C on P's site in ZnSiAsP [I212121] was studied in r2SCAN with HSE06 band edges, where its acceptor ionization energy (0/-) equals 0.04 eV and its trap depth E_c − E_t (0/-) equals 1.78 eV.
Within r2SCAN with HSE06 band edges, O on As's site in Mg2Si2AsP3 [C2] is found to have a number of singly occupied orbitals in the +1 charge state of 0.00, a number of singly occupied orbitals in the 0 charge state of 1 and a number of singly occupied orbitals in the -1 charge state of 0.00.
Within r2SCAN meta-GGA, a dilute Si solute in Ti2In5 [P4/mbm] (remark: it replaces In; with a chemical potential of -0.24 eV for the replaced atom) is found to have a solution energy relative to the elemental solute of -0.06 eV.
A (110) slab of Ti7TaN8 [Fm-3m, cubic] (outermost layer Ti3TaN4, subsurface Ti4N4 and, on the other side, outermost layer Ti4N4, subsurface Ti3TaN4) was studied in r2SCAN meta-GGA, where its mean surface energy γ equals 2.91 J/m^2 and its mean surface stress (f_xx + f_yy)/2 (tension positive) equals 1.2 N/m.